First-principles data

hydroxylated monoclinic ZrO2(-111), with 4.5 bridging OH per nm², surface Zr atom (bonded to 6 O; 1.9 Å below the adsorbate-free surface's top heavy atom) beside reacted Ta(NMe2)5 (turned into C10H31N5Ta (with H from the slab, on O)), coverage 0.75 per nm² / r2SCAN on r2SCAN+rVV10 geometries (remark: other products may be lower) / ground-state Bader charge of Zr 2.61 e / final-state partial charge on Zr from Bader analysis, including the charge of the core hole 2.65 e